Computed values

Crystal & Case & Theory & Remark & E$_{th}$ (thermochemical, 0 K) [eV] \\
\hline
gas-phase dissociative ionization e⁻ + HfF3(NMe2) → HfF3⁺ + NMe2 + 2 e⁻ & - & PBE0-D3(BJ)//ωB97X-D3(BJ) & not checked against measurements & 12.03 \\
gas-phase ion-pair dissociation e⁻ + SeI$_3$ → SeI$_2$⁺ + I⁻ + e⁻ & - & PBE0-D3(BJ)//ωB97X-D3(BJ) & not checked against measurements & 5.98 \\
the gas-phase dissociative electron attachment e⁻ + InMe2(nBu) → InMe(nBu)⁻ + CH3 & - & ωB97M-V//ωB97X-D3(BJ) & not checked against measurements & 1.48 \\
the gas-phase ion-pair formation e⁻ + SnMe2(NMe2) → SnMe(NMe2)⁺ + CH3⁻ + e⁻ & - & B2GP-PLYP-D3(BJ)//ωB97X-D3(BJ) & not checked against measurements & 8.68 \\
the gas-phase dissociative electron attachment e⁻ + TiF4(NHMe2) → TiF4⁻ + HNMe2 & - & r2SCAN-D4//ωB97X-D3(BJ) & not checked against measurements & -0.18 \\
reaction RhO(OH)$_2$(g) + e⁻ → RhO(OH)⁺(g) + OH⁻(g) + e⁻ & - & ωB97M-V//ωB97X-D3(BJ) & not checked against measurements & 10.56 \\
O⁻ production by DEA to gas-phase ClO$_2$F with ClOF as the neutral fragment & - & r2SCAN-D4//ωB97X-D3(BJ) & not checked against measurements & 1.88 \\
gas-phase dissociative electron attachment e⁻ + SiMe3Cl → SiMe3⁻ + Cl & - & B2GP-PLYP-D3(BJ)//ωB97X-D3(BJ) & not checked against measurements & 4.22 \\
gas-phase dissociative ionization e⁻ + EtCHO → CH2CH2CHO + H⁺ + 2 e⁻ & parent molecule: propanal & B2GP-PLYP-D3(BJ)//ωB97X-D3(BJ) & this method's mean absolute error is over its lab check's limit & 17.80 \\
gas-phase dissociative ionization e⁻ + SnMe2(OH) → SnMe2 + OH⁺ + 2 e⁻ & - & r2SCAN-D4//ωB97X-D3(BJ) & not checked against measurements & 15.92 \\
gas-phase dissociative ionization e⁻ + InMe2(NEtMe) → InMe(NEtMe) + CH3⁺ + 2 e⁻ & - & ωB97M-V//ωB97X-D3(BJ) & not checked against measurements & 12.49 \\
gas-phase dissociative ionization e⁻ + SiH(OMe) → SiH⁺ + OCH3 + 2 e⁻ & - & PBE0-D3(BJ)//ωB97X-D3(BJ) & not checked against measurements & 12.49 \\
the gas-phase ion-pair formation e⁻ + MgHEt → MgH⁺ + C2H5⁻ + e⁻ & - & B2GP-PLYP-D3(BJ)//ωB97X-D3(BJ) & not checked against measurements & 9.65 \\
electron-induced loss of a singly charged fluorine cation from gas-phase AsOF$_3$ leaving neutral AsOF$_2$ and 2 free electrons & - & PBE0-D3(BJ)//ωB97X-D3(BJ) & not checked against measurements & 21.57 \\
gas-phase ion-pair dissociation e⁻ + RuO$_2$H → Ru(O)H⁺ + O⁻ + e⁻ & - & r2SCAN-D4//ωB97X-D3(BJ) & not checked against measurements; a ground state's spin is unsure & 13.17 \\
the gas-phase dissociative ionization e⁻ + RuOBr4 → RuBr4⁺ + O + 2 e⁻ & - & ωB97M-V//ωB97X-D3(BJ) & not checked against measurements & 12.29 \\
reaction TaFCl(g) + e⁻ → TaF⁺(g) + Cl(g) + 2e⁻ & - & B2GP-PLYP-D3(BJ)//ωB97X-D3(BJ) & not checked against measurements; a ground state's spin is unsure & 12.62 \\
gas-phase dissociative ionization e⁻ + SiH2(PMe3) → SiH2⁺ + PMe3 + 2 e⁻ & - & CCSD(T)//ωB97X-D3(BJ) & not checked against measurements & 10.71 \\
gas-phase dissociative ionization e⁻ + IrCp → Ir⁺ + Cp + 2 e⁻ & - & r2SCAN-D4//ωB97X-D3(BJ) & not checked against measurements; includes a large, rough spin-orbit shift; a ground state's spin is unsure & 11.88 \\
reaction C$_2$F$_2$(g) + e⁻ → C$_2$F⁺(g) + F(g) + 2e⁻ & parent molecule: difluoroacetylene & B2GP-PLYP-D3(BJ)//ωB97X-D3(BJ) & this method's mean absolute error is over its lab check's limit & 16.58 \\
the gas-phase ion-pair formation e⁻ + SiF3(OEt) → SiF3⁻ + OEt⁺ (rearranged) + e⁻ & - & r2SCAN-D4//ωB97X-D3(BJ) & not checked against measurements & 9.32 \\
gas-phase dissociative electron attachment e⁻ + SnMe(NH2)2 → SnMe(NH2)⁻ + NH2 & - & r2SCAN-D4//ωB97X-D3(BJ) & not checked against measurements & 1.18 \\
reaction BCl(AsH$_3$)(g) + e⁻ → B(AsH$_3$)⁺(g) + Cl(g) + 2e⁻ & - & B2GP-PLYP-D3(BJ)//ωB97X-D3(BJ) & not checked against measurements; the neutral has a lower form & 11.72 \\
the gas-phase dissociative ionization e⁻ + Ge(OMe)3 → Ge(OMe)2⁺ (rearranged) + OCH3 + 2 e⁻ & - & ωB97M-V//ωB97X-D3(BJ) & not checked against measurements & 10.26 \\